Simulation summary

amorphous InGaZnO4 of low density (5.53 g/cm³), O atom (bonded to 1 In and 2 Ga at 1.86 to 2.20 Å), defect-free, quenched sample 1; LAK on r2SCAN geometries (remark: such values missed their lab check; a learned potential made the glass); C_Q (e²qQ/h) of ¹⁷O: 3.93 MHz